Simulation summary

* isolated Mo adatom on W(110) with 25% Ga in the top layer: r²SCAN+rVV10 (remark: the added element's arrangement is assumed) adatom–W bond length (shortest) at the most stable site 2.44 Å, adsorption height at the most stable site, measured from the clean surface's topmost atom 1.52 Å, Bader charge at the lowest-energy site -0.08 e, magnitude of the Hirshfeld atomic spin population N↑ − N↓ of the adatom at the minimum-energy site 0.00 μ_B